Simulation summary

## hafnon (HfSiO₄), Sc_Hf defect, total spin moment of 1 μB in the 0 charge state and 0 μB in the -1 charge state
HISS + one-dimensional multiphonon theory with HSE06 coupling results
remark: the same atoms are lower as another defect; from an extrapolated curve; near or past the s-wave limit, so it only shows fast capture; such values missed their lab check badly, and real capture can be far faster
direct NMP hole capture cross section, 300 K, charge state -1: 3.6e-13 cm²

## low quartz (SiO₂), Ge_Si-Naᵢ complex, spin-polarized, total moment 1 μB at charge state 0 and 0 μB at charge state -1, not the lowest-energy structure but a metastable one at charge state 0
r²SCAN + one-dimensional multiphonon theory with HSE06 coupling results
remark: it has rearranged away from the named sites; one charge is never the lowest (negative U); from an extrapolated curve; other routes probably dominate; such values missed their lab check badly, and real capture can be far faster
direct NMP hole capture cross section, 300 K, charge state -1: 2.6e-20 cm²

## CdTe, Pb_Cd defect, total spin moment of 0 μB in the +2 charge state and 1 μB in the +1 charge state
HSE06 + one-dimensional multiphonon theory results
remark: other routes probably dominate; such values missed their lab check badly, and real capture can be far faster
direct NMP hole capture cross section, 300 K, charge state +1: 6.5e-21 cm²
direct NMP hole capture cross section, 150 K, charge state +1: 1e-21 cm²
direct NMP hole capture cross section, 450 K, charge state +1: 1.2e-20 cm²
hole capture coefficient Cp at room temperature by direct multiphonon capture, initial charge state +1: 8.5e-14 cm³/s
thermal activation energy of σp near 300 K, hole capture by the defect in charge state +1: 0.05 eV

## monoclinic HfO2 [P21/c], Si on Hf's site next to W on Hf's site, net spin 2 μB at charge -2 and 1 μB at charge -3, in a metastable form at charge -2
DD-r²SCAN + one-dimensional multiphonon theory with HSE06 coupling results
remark: the pair isn't bound at some charges; such values missed their lab check badly, and real capture can be far faster
electron capture cross section by direct multiphonon emission at room temperature for the defect in charge state -2: 9.9e-18 cm²

## α-Al2O3 [R-3c], Mg on Al's site next to interstitial H, net spin 1 μB at charge -1 and 0 μB at charge -2, in a metastable form at charge -1
r²SCAN + one-dimensional multiphonon theory with HSE06 coupling results
remark: one charge is never the lowest (negative U); the pair isn't bound at some charges; from an extrapolated curve; other routes probably dominate; depends on where the coupling is taken; such values missed their lab check badly, and real capture can be far faster
direct NMP hole capture cross section, 300 K, charge state -2: 1.5e-19 cm²

## InGaZnO₄ [#10], Sn_Ga-Va_In complex, cation-ordered model, 6-fold O-coordinated In site, mean neighbour distance 2.19 Å, spin moment 2 μB at charge 0 and 1 μB at charge -1
r²SCAN + one-dimensional multiphonon theory with HSE06 coupling results
remark: one charge is never the lowest (negative U); the same atoms are lower as another defect; from an extrapolated curve; near or past the s-wave limit, so it only shows fast capture; such values missed their lab check badly, and real capture can be far faster
direct NMP hole capture cross section, 300 K, charge state -1: 2.4e-14 cm²

## GaN, P_N-Gaᵢ complex, spin-polarized, total moment 0 μB at charge state +3 and 1 μB at charge state +2, not the lowest-energy structure but a metastable one at charge state +3
DD-r²SCAN + one-dimensional multiphonon theory with HSE06 coupling results
remark: one charge is never the lowest (negative U); other routes probably dominate; such values missed their lab check badly, and real capture can be far faster
electron capture cross section by direct multiphonon emission at room temperature for the defect in charge state +3: 7.7e-17 cm²

## cubic Y2O3 [Ia-3], vacancy of Y, on the Y site with 6 O neighbours at a mean 2.28 Å, net spin 3 μB at charge +2 and 2 μB at charge +1
r²SCAN + one-dimensional multiphonon theory with HSE06 coupling results
remark: the spin is unsure; one charge would lose its carrier to a band; the host also self-traps holes; from an extrapolated curve; such values missed their lab check badly, and real capture can be far faster
direct NMP hole capture cross section, 300 K, charge state +1: 4.2e-22 cm²

## rutile GeO₂ [#136], Zn_Ge defect, total spin moment of 1 μB in the -1 charge state and 0 μB in the -2 charge state
DD-r²SCAN + one-dimensional multiphonon theory with HSE06 coupling results
remark: other routes probably dominate; such values missed their lab check badly, and real capture can be far faster
direct NMP hole capture cross section, 300 K, charge state -2: 2.8e-23 cm²

## zircon-type ZrSiO₄, F_O defect, total spin moment of 0 μB in the +1 charge state and 1 μB in the 0 charge state
DD-r²SCAN + one-dimensional multiphonon theory with HSE06 coupling results
remark: one charge is never the lowest (negative U); the carrier changes its orbital on the way; from an extrapolated curve; near or past the s-wave limit, so it only shows fast capture; such values missed their lab check badly, and real capture can be far faster
electron capture cross section by direct multiphonon emission at room temperature for the defect in charge state +1: 2.3e-13 cm²

## antiferrodistortive SrTiO₃, Zn_Ti defect, total spin moment of 1 μB in the -1 charge state and 0 μB in the -2 charge state
DD-r²SCAN + one-dimensional multiphonon theory with HSE06 coupling results
remark: one charge is never the lowest (negative U); depends on the cell's size; may include a distortion of the host itself; such values missed their lab check badly, and real capture can be far faster
electron capture cross section by direct multiphonon emission at room temperature for the defect in charge state -1: 4.2e-23 cm²

## zinc-blende Si₀.₅Ge₀.₅, P_Ge-Va_Ge complex, ordered alloy, total magnetic moment 1 μB for q = 0 and 0 μB for q = -1
DD-r²SCAN + one-dimensional multiphonon theory with HSE06 coupling results
remark: the same atoms are lower as another defect; it has rearranged away from the named sites; a lower electronic state was found; one vibration describes it poorly; from an extrapolated curve; other routes probably dominate; such values missed their lab check badly, and real capture can be far faster
direct NMP hole capture cross section, 300 K, charge state -1: 1.4e-16 cm²

## 4H-SiC, Ti_Si-Va_Si complex, h and k Si sites, moment 2 μB for q = 0 and 3 μB for q = -1, metastable structure for q = 0
r²SCAN + one-dimensional multiphonon theory with HSE06 coupling results
remark: the same atoms are lower as another defect; may be a broken-symmetry spin state; the spin is unsure; the pair isn't bound at some charges; other routes probably dominate; such values missed their lab check badly, and real capture can be far faster
direct NMP hole capture cross section, 300 K, charge state -1: 1.5e-16 cm²

## 2H-MoS₂, Va_S defect, total spin moment of 0 μB in the 0 charge state and 1 μB in the -1 charge state
DD-r²SCAN + one-dimensional multiphonon theory with HSE06 coupling results
remark: may be a broken-symmetry spin state; from an extrapolated curve; other routes probably dominate; such values missed their lab check badly, and real capture can be far faster
electron capture cross section by direct multiphonon emission at room temperature for the defect in charge state 0: 1.3e-23 cm²

## rutile TiO2 [P42/mnm], Pd on Ti's site, net spin 0 μB at charge 0 and 1 μB at charge -1
HSE06 + one-dimensional multiphonon theory results
remark: depends on the cell's size; the host also self-traps holes; other routes probably dominate; such values missed their lab check badly, and real capture can be far faster
direct NMP hole capture cross section, 300 K, charge state -1: 1.2e-20 cm²
direct NMP hole capture cross section, 150 K, charge state -1: 9.9e-21 cm²
direct NMP hole capture cross section, 450 K, charge state -1: 1.9e-20 cm²
hole capture coefficient Cp at room temperature by direct multiphonon capture, initial charge state -1: 8.9e-14 cm³/s
thermal activation energy of σp near 300 K, hole capture by the defect in charge state -1: 0.02 eV

## GaAs, N_As-Va_As complex, total spin moment of 0 μB in the +1 charge state and 1 μB in the 0 charge state
HSE06 + one-dimensional multiphonon theory results
remark: one charge is never the lowest (negative U); such values missed their lab check badly, and real capture can be far faster
direct NMP hole capture cross section, 300 K, charge state 0: 8.2e-16 cm²
direct NMP hole capture cross section, 150 K, charge state 0: 1.3e-16 cm²
direct NMP hole capture cross section, 450 K, charge state 0: 1.7e-15 cm²
hole capture coefficient Cp at room temperature by direct multiphonon capture, initial charge state 0: 1.3e-08 cm³/s
thermal activation energy of σp near 300 K, hole capture by the defect in charge state 0: 0.06 eV

## ZnO, Ag_Zn-Va_O complex, total spin moment of 0 μB in the +1 charge state and 1 μB in the 0 charge state
DD-r²SCAN + one-dimensional multiphonon theory with HSE06 coupling results
remark: one charge is never the lowest (negative U); from an extrapolated curve; near or past the s-wave limit, so it only shows fast capture; such values missed their lab check badly, and real capture can be far faster
electron capture cross section by direct multiphonon emission at room temperature for the defect in charge state +1: 4.2e-12 cm²

## MgO [Fm-3m], Sn on Mg's site, net spin 1 μB at charge +1 and 0 μB at charge 0
DD-r²SCAN + one-dimensional multiphonon theory with HSE06 coupling results
remark: one charge is never the lowest (negative U); from an extrapolated curve; such values missed their lab check badly, and real capture can be far faster
electron capture cross section by direct multiphonon emission at room temperature for the defect in charge state +1: 8.8e-16 cm²

## m-ZrO₂, Tc_Zr defect, total spin moment of 2 μB in the +1 charge state and 3 μB in the 0 charge state
HISS + one-dimensional multiphonon theory with HSE06 coupling results
remark: the host also self-traps holes; from an extrapolated curve; depends on where the coupling is taken; such values missed their lab check badly, and real capture can be far faster
direct NMP hole capture cross section, 300 K, charge state 0: 3.8e-17 cm²

## cubic BAs [F-43m], interstitial H, net spin 0 μB at charge +1 and 1 μB at charge 0
DD-r²SCAN + one-dimensional multiphonon theory with HSE06 coupling results
remark: other routes probably dominate; such values missed their lab check badly, and real capture can be far faster
direct NMP hole capture cross section, 300 K, charge state 0: 1.9e-18 cm²

## InP, Bi_In defect, total spin moment of 0 μB in the +2 charge state and 1 μB in the +1 charge state
DD-r²SCAN + one-dimensional multiphonon theory with HSE06 coupling results
remark: from an extrapolated curve; other routes probably dominate; such values missed their lab check badly, and real capture can be far faster
electron capture cross section by direct multiphonon emission at room temperature for the defect in charge state +2: 2.8e-24 cm²

## C [#227], Si_C-Hᵢ complex, spin-polarized, total moment 1 μB at charge state 0 and 0 μB at charge state -1, not the lowest-energy structure but a metastable one at charge state -1
r²SCAN + one-dimensional multiphonon theory with HSE06 coupling results
remark: the pair isn't bound at some charges; other routes probably dominate; such values missed their lab check badly, and real capture can be far faster
electron capture cross section by direct multiphonon emission at room temperature for the defect in charge state 0: 1.4e-20 cm²

## wurtzite AlN [P63mc], C on N's site next to a vacancy of Al, net spin 1 μB at charge +3 and 0 μB at charge +2
r²SCAN + one-dimensional multiphonon theory with HSE06 coupling results
remark: it has rearranged away from the named sites; the same atoms are lower as another defect; an unsure charge correction; the repulsion is overstated; such values missed their lab check badly, and real capture can be far faster
direct NMP hole capture cross section, 300 K, charge state +2: 1.9e-21 cm²

## cubic Sc2O3 [Ia-3], N on O's site, net spin 1 μB at charge 0 and 0 μB at charge -1
HISS + one-dimensional multiphonon theory with HSE06 coupling results
remark: other routes probably dominate; such values missed their lab check badly, and real capture can be far faster
direct NMP hole capture cross section, 300 K, charge state -1: 3.2e-19 cm²

## ordered Hf₀.₅Zr₀.₅O₂ [#7], F_O defect, on the O sublattice with 1 Hf and 2 Zr neighbours, average bond length 2.11 Å, total magnetization 0 μB for q = +1 and 1 μB for q = 0, in a metastable structure at q = +1
DD-r²SCAN + one-dimensional multiphonon theory with HSE06 coupling results
remark: the carrier changes its orbital on the way; from an extrapolated curve; near or past the s-wave limit, so it only shows fast capture; such values missed their lab check badly, and real capture can be far faster
electron capture cross section by direct multiphonon emission at room temperature for the defect in charge state +1: 2.5e-13 cm²

## β-Si₃N₄, Va_N-Hᵢ complex, nitrogen site having 3 silicon neighbours, mean distance 1.74 Å, excess of spin-up over spin-down worth 1 μB at charge -1 and 0 μB at charge -2, charge -1 relaxed to a metastable form
HSE06 + one-dimensional multiphonon theory results
remark: one charge is never the lowest (negative U); from an extrapolated curve; other routes probably dominate; such values missed their lab check badly, and real capture can be far faster
direct NMP hole capture cross section, 300 K, charge state -2: 8.2e-23 cm²
direct NMP hole capture cross section, 150 K, charge state -2: 5.4e-23 cm²
direct NMP hole capture cross section, 450 K, charge state -2: 2.8e-22 cm²
hole capture coefficient Cp at room temperature by direct multiphonon capture, initial charge state -2: 9.5e-16 cm³/s
thermal activation energy of σp near 300 K, hole capture by the defect in charge state -2: 0.05 eV

## bixbyite In₂O₃ [#206], Co_In defect, indium site having 6 oxygen neighbours, mean distance 2.18 Å, excess of spin-up over spin-down worth 3 μB at charge +1 and 4 μB at charge 0, charge +1 relaxed to a metastable form
HSE06 + one-dimensional multiphonon theory results
remark: other routes probably dominate; such values missed their lab check badly, and real capture can be far faster
electron capture cross section by direct multiphonon emission at room temperature for the defect in charge state +1: 9.1e-17 cm²
electron capture cross section by direct multiphonon emission at 150 K for the defect in charge state +1: 4.2e-17 cm²
electron capture cross section by direct multiphonon emission at 450 K for the defect in charge state +1: 1.7e-16 cm²
Cn (300 K, direct multiphonon capture, defect charge q = +1 before capture): 2.3e-09 cm³/s
Eσ for electron capture near 300 K, initial charge state q = +1: 0.04 eV

## beta-Ga2O3 [C2/m], Hf on Ga's site next to a vacancy of O, on the Ga site with 6 O neighbours at a mean 2.00 Å and the O site with 3 Ga neighbours at a mean 1.87 Å, net spin 1 μB at charge +2 and 0 μB at charge +1, in a metastable form at charge +2
HISS + one-dimensional multiphonon theory with HSE06 coupling results
remark: one charge is never the lowest (negative U); the pair isn't bound at some charges; other routes probably dominate; such values missed their lab check badly, and real capture can be far faster
electron capture cross section by direct multiphonon emission at room temperature for the defect in charge state +2: 4.3e-17 cm²

## Si, Au_Si-Ge_Si complex, total spin moment of 2 μB in the +1 charge state and 3 μB in the 0 charge state
HISS + one-dimensional multiphonon theory with HSE06 coupling results
remark: the spin is unsure; from an extrapolated curve; such values missed their lab check badly, and real capture can be far faster
direct NMP hole capture cross section, 300 K, charge state 0: 2.2e-15 cm²

## hexagonal La₂O₃ [#164], Cr_La defect, total spin moment of 0 μB in the +3 charge state and 1 μB in the +2 charge state
r²SCAN + one-dimensional multiphonon theory with HSE06 coupling results
remark: the host also self-traps holes; such values missed their lab check badly, and real capture can be far faster
direct NMP hole capture cross section, 300 K, charge state +2: 1.7e-18 cm²

## tetragonal rutile SnO₂, Rh_Sn defect, total spin moment of 2 μB in the +1 charge state and 1 μB in the 0 charge state
HSE06 + one-dimensional multiphonon theory results
remark: other routes probably dominate; depends on where the coupling is taken; such values missed their lab check badly, and real capture can be far faster
direct NMP hole capture cross section, 300 K, charge state 0: 2.5e-20 cm²
direct NMP hole capture cross section, 150 K, charge state 0: 3.1e-20 cm²
direct NMP hole capture cross section, 450 K, charge state 0: 2.3e-20 cm²
hole capture coefficient Cp at room temperature by direct multiphonon capture, initial charge state 0: 2.4e-13 cm³/s
thermal activation energy of σp near 300 K, hole capture by the defect in charge state 0: -0.01 eV

## zinc-blende AlAs [F-43m], Ti on Al's site, net spin 1 μB at charge 0 and 2 μB at charge -1
HSE06 + one-dimensional multiphonon theory results
remark: other routes probably dominate; such values missed their lab check badly, and real capture can be far faster
electron capture cross section by direct multiphonon emission at room temperature for the defect in charge state 0: 2.9e-22 cm²
electron capture cross section by direct multiphonon emission at 150 K for the defect in charge state 0: 9.7e-23 cm²
electron capture cross section by direct multiphonon emission at 450 K for the defect in charge state 0: 6.3e-22 cm²
Cn (300 K, direct multiphonon capture, defect charge q = 0 before capture): 5.7e-15 cm³/s
Eσ for electron capture near 300 K, initial charge state q = 0: 0.05 eV